DFT results

SG4 gives Zr₂AgAl [#65] a density of states within about 0.4 eV of the Fermi level of 0.746 states/eV per atom.